DFT results

| Crystal | Case | Functional | Remark | Most stable defect charge state with the Fermi energy at the amorphous HfO2 valence-band edge [e] | Most stable charge state when EF lies at the CBM of a-HfO2 [e] |
|---|---|---|---|---|---|
| extra H atom at an interstitial site near the amorphous HfO2/amorphous SiO2 interface | site in a-HfO2 at 5.5 Å from interface no. 2, bound to 1 O in the +2 state and to 3 Hf in the -1 state | HISS | one site in one model; shallow levels aren't counted; a charge may be bound only by the small cell | 2 | -1 |
| missing O atom near the interface of amorphous HfO2 with amorphous Al2O3 | within a-HfO2, 3.0 Å beyond interface 2, first shell of 2 Hf | TASK | one site in one model; shallow levels aren't counted; a lower structure may be missing | 2 | 0.00 |